DFT results

BiGeRb2SbSn [Cm, No. 8] | HISS | energy of mixing from Rb2Sn2SbBi and Rb2Ge2SbBi in the P3m1 structure 8.632 meV/atom